Calculated properties

rVV10 gives the S_{Te} (q = 0) defect (site 3 of 3) in ordered MoS0.75Se0.5Te0.75 (space group Pm, monoclinic) (relative to the pure elements, supercell of 24 atoms) an energy of formation of -1.07 eV.